Ru2Al3 in I4/mmm, Rh migration by the vacancy mechanism, on Ru's site, paired with a vacancy of Ru; RPBE on r²SCAN geometries (remark: not checked against measurements); solute–vacancy binding energy (positive = attractive) 0.07 eV
hexagonal MoP in P6̄m2, vacancy-mediated silicon diffusion, on P's site, paired with a vacancy of P; r2SCAN (remark: not checked against measurements); solute–vacancy binding energy (positive = attractive) -0.02 eV